Computed values

As measured, Sn (hexagonal) has a work function of 4.38 eV (photoelectric effect). The (001) surface of Sn (Cmce) (12.9 Å film) was studied in r²SCAN, where its work function equals 4.12 eV.